{"formula": "ordered Cd0.75Zn0.25O", "sg": "Pmn2_1", "xc": "the study of doping limits (r²SCAN, against HSE06's band edges)", "n-type Fermi-level limit below E_C [eV]": -2.29, "E_pin(p-type) − E_VBM [eV]": 0.36, "min(n-type doping limit below CBM, p-type doping limit above VBM) [eV]": -2.29}
{"formula": "ScTe2", "sg": "Pnma", "xc": "HSE06", "calculated band gap [eV]": 0.9}